DFT results

amorphous In-Ga-Zn oxide (In:Ga:Zn = 4:1:1), 48 In atoms, defect-free, quenched sample 5
functional: LAK on r2SCAN geometries
remark: such values missed their lab check, which had only other elements; a learned potential made the glass
average magnitude of the ¹¹⁵In quadrupole coupling constant C_Q over all In atoms: 202 MHz
mean absolute ¹¹⁵In quadrupolar coupling constant C_Q over the 20 sites coordinated by 5 O atoms: 237 MHz
mean absolute ¹¹⁵In quadrupolar coupling constant C_Q over the 28 sites coordinated by 6 O atoms: 177 MHz